Simulation summary

* trigonal YSc$_{3}$C$_{2}$Se$_{2}$ (P3m1): HISS (remark: doubtful) calculated band-gap energy 0.5 eV
* tetragonal CaZnGeS$_{4}$ (I-4): DFT (r2SCAN) formation enthalpy -1.1 eV per atom
* monoclinic ZrSe$_{2}$Cl$_{2}$ (C2/m): HSE12 calculated band-gap energy 2.0 eV
* orthorhombic HgZn$_{2}$SeTe$_{2}$ (Imm2): DFT (PBEsol) (remark: doubtful: the gap is so narrow that the bands may be inverted) reciprocal of the direction-averaged inverse hole effective mass 0.061 m0